{"formula": "O vacancy plus N close to the interface between amorphous SiO2 and β-phase Ga2O3(-201)", "case": "1.0 Å into β-Ga2O3 from interface 1", "xc": "HSE06", "remark": "one site in one model; a metastable level; includes a wider rearrangement of the stack; this method missed its lab check", "charge transition level (CTL) +2/+1 with the β-Ga2O3 VBM set to zero [eV]": 1.77, "charge transition level (CTL) +1/0 with the β-Ga2O3 VBM set to zero [eV]": 1.46}